First-principles data

PdCuSn (No. 194), compare: mixture | DFT (LDA) | computed Eg (LDA) 0.00 eV